[r2SCAN] Sn2Hf5 in Cmcm, no. 63: free-carrier plasma frequency = 2.91 eV, rms Fermi velocity ⟨v_F²⟩^(1/2) = 3.62 ×10⁵ m/s, product of electrical resistivity ρ and carrier mean free path λ = 21.9 ×10⁻¹⁶ Ω m², ħω_p,min = 1.48 eV, maximum plasma frequency = 3.50 eV, ρλ product along the best axis = 15.2 ×10⁻¹⁶ Ω m²
[r2SCAN] Cu2AuGaSe4 in I-42m: free-carrier plasma frequency = 3.25 eV, rms Fermi velocity ⟨v_F²⟩^(1/2) = 3.36 ×10⁵ m/s, product of electrical resistivity ρ and carrier mean free path λ = 18.4 ×10⁻¹⁶ Ω m², ħω_p,min = 3.23 eV, maximum plasma frequency = 3.30 eV, ρλ product along the best axis = 18.4 ×10⁻¹⁶ Ω m²
[r2SCAN] Ti4Pd2Zn in R-3m: free-carrier plasma frequency = 2.36 eV, rms Fermi velocity ⟨v_F²⟩^(1/2) = 2.50 ×10⁵ m/s, product of electrical resistivity ρ and carrier mean free path λ = 24.3 ×10⁻¹⁶ Ω m², ħω_p,min = 2.29 eV, maximum plasma frequency = 2.50 eV, ρλ product along the best axis = 23.5 ×10⁻¹⁶ Ω m²
[r2SCAN] BiNi4Sr2Sb3 in P-4m2, no. 115: free-carrier plasma frequency = 3.45 eV, rms Fermi velocity ⟨v_F²⟩^(1/2) = 4.29 ×10⁵ m/s, product of electrical resistivity ρ and carrier mean free path λ = 19.2 ×10⁻¹⁶ Ω m², ħω_p,min = 2.22 eV, maximum plasma frequency = 3.93 eV, ρλ product along the best axis = 15.2 ×10⁻¹⁶ Ω m²
[r2SCAN] PdIr3Hf4 in Pm, no. 6: free-carrier plasma frequency = 3.33 eV, rms Fermi velocity ⟨v_F²⟩^(1/2) = 3.19 ×10⁵ m/s, product of electrical resistivity ρ and carrier mean free path λ = 15.7 ×10⁻¹⁶ Ω m², ħω_p,min = 3.12 eV, maximum plasma frequency = 3.68 eV, ρλ product along the best axis = 12.5 ×10⁻¹⁶ Ω m²
[r2SCAN] Ga3Ti5Zr in P63/mcm, no. 193: free-carrier plasma frequency = 2.47 eV, rms Fermi velocity ⟨v_F²⟩^(1/2) = 2.36 ×10⁵ m/s, product of electrical resistivity ρ and carrier mean free path λ = 20.8 ×10⁻¹⁶ Ω m², ħω_p,min = 1.60 eV, maximum plasma frequency = 3.64 eV, ρλ product along the best axis = 10.4 ×10⁻¹⁶ Ω m²
[r2SCAN] Ni3YB in Imma, no. 74: free-carrier plasma frequency = 2.47 eV, rms Fermi velocity ⟨v_F²⟩^(1/2) = 2.49 ×10⁵ m/s, product of electrical resistivity ρ and carrier mean free path λ = 22.4 ×10⁻¹⁶ Ω m², ħω_p,min = 2.02 eV, maximum plasma frequency = 2.98 eV, ρλ product along the best axis = 16.3 ×10⁻¹⁶ Ω m²
[r2SCAN] Mn4MoV3 in Pmmm, no. 47: free-carrier plasma frequency = 4.27 eV, rms Fermi velocity ⟨v_F²⟩^(1/2) = 3.56 ×10⁵ m/s, product of electrical resistivity ρ and carrier mean free path λ = 10.7 ×10⁻¹⁶ Ω m², ħω_p,min = 3.92 eV, maximum plasma frequency = 4.47 eV, ρλ product along the best axis = 9.73 ×10⁻¹⁶ Ω m²
[r2SCAN+rVV10] nickel disulphide in R-3m, no. 166: free-carrier plasma frequency = 1.99 eV, rms Fermi velocity ⟨v_F²⟩^(1/2) = 3.30 ×10⁵ m/s, product of electrical resistivity ρ and carrier mean free path λ = 41.8 ×10⁻¹⁶ Ω m², ħω_p,min = 1.98 eV, maximum plasma frequency = 2.02 eV, ρλ product along the best axis = 39.1 ×10⁻¹⁶ Ω m²
[r2SCAN] MnVNb in Imma, no. 74: free-carrier plasma frequency = 2.48 eV, rms Fermi velocity ⟨v_F²⟩^(1/2) = 2.45 ×10⁵ m/s, product of electrical resistivity ρ and carrier mean free path λ = 20.7 ×10⁻¹⁶ Ω m², ħω_p,min = 2.20 eV, maximum plasma frequency = 2.66 eV, ρλ product along the best axis = 18.6 ×10⁻¹⁶ Ω m²
[r2SCAN] Sn3Ir2RuMg3 in P-62m, no. 189: free-carrier plasma frequency = 4.26 eV, rms Fermi velocity ⟨v_F²⟩^(1/2) = 4.96 ×10⁵ m/s, product of electrical resistivity ρ and carrier mean free path λ = 15.2 ×10⁻¹⁶ Ω m², ħω_p,min = 3.47 eV, maximum plasma frequency = 4.61 eV, ρλ product along the best axis = 13.8 ×10⁻¹⁶ Ω m²
[r2SCAN] PdNiHf in Amm2, no. 38: free-carrier plasma frequency = 3.59 eV, rms Fermi velocity ⟨v_F²⟩^(1/2) = 4.10 ×10⁵ m/s, product of electrical resistivity ρ and carrier mean free path λ = 18.9 ×10⁻¹⁶ Ω m², ħω_p,min = 1.99 eV, maximum plasma frequency = 4.34 eV, ρλ product along the best axis = 12.9 ×10⁻¹⁶ Ω m²
[r2SCAN] AlBa5 in P4/mmm, no. 123: free-carrier plasma frequency = 1.67 eV, rms Fermi velocity ⟨v_F²⟩^(1/2) = 3.76 ×10⁵ m/s, product of electrical resistivity ρ and carrier mean free path λ = 74.6 ×10⁻¹⁶ Ω m², ħω_p,min = 0.12 eV, maximum plasma frequency = 2.04 eV, ρλ product along the best axis = 49.9 ×10⁻¹⁶ Ω m²
[r2SCAN] AuPd3Sr2 in R-3m, no. 166: free-carrier plasma frequency = 3.88 eV, rms Fermi velocity ⟨v_F²⟩^(1/2) = 5.52 ×10⁵ m/s, product of electrical resistivity ρ and carrier mean free path λ = 19.3 ×10⁻¹⁶ Ω m², ħω_p,min = 3.53 eV, maximum plasma frequency = 4.51 eV, ρλ product along the best axis = 15.1 ×10⁻¹⁶ Ω m²
[r2SCAN+rVV10] Sr2La4Bi3O2 in I4/mmm: free-carrier plasma frequency = 2.40 eV, rms Fermi velocity ⟨v_F²⟩^(1/2) = 4.63 ×10⁵ m/s, product of electrical resistivity ρ and carrier mean free path λ = 44.2 ×10⁻¹⁶ Ω m², ħω_p,min = 0.35 eV, maximum plasma frequency = 2.93 eV, ρλ product along the best axis = 29.6 ×10⁻¹⁶ Ω m²
[r2SCAN+rVV10] ZrSeI in Pmmn, no. 59: free-carrier plasma frequency = 3.54 eV, rms Fermi velocity ⟨v_F²⟩^(1/2) = 5.98 ×10⁵ m/s, product of electrical resistivity ρ and carrier mean free path λ = 24.7 ×10⁻¹⁶ Ω m², ħω_p,min = 0.43 eV, maximum plasma frequency = 5.38 eV, ρλ product along the best axis = 11.6 ×10⁻¹⁶ Ω m²